With PBEsol on HSE06 geometries, we obtain for F on O's site next to Ti on Ga's site in beta-Ga2O3 (C2/m) (charge +1, spin 1/2, on the O site with 3 Ga at a mean 1.91 Å and the Ga site with 6 O at a mean 2.00 Å, about C1 symmetry, nucleus: Ti with 5 O at 1.95 to 2.14 Å and 1 F at 2.14 Å, part of the defect and with the most spin) (remark: transition-metal guests' couplings missed their lab check; the orbital term is left out, and may be large) an axial component of the ⁴⁷Ti hyperfine tensor, (A∥ − a_iso)/2 of 14.3 MHz.